Task: estimate the optPBE-vdW result for a neutral missing As atom (next to 2 Nb, 3 P and 1 Ta) in ordered Ta0.5Nb0.5As1.25P0.75 (Cm) (relative to the pure elements, supercell of 36 atoms).
Answer: formation enthalpy 2.8 eV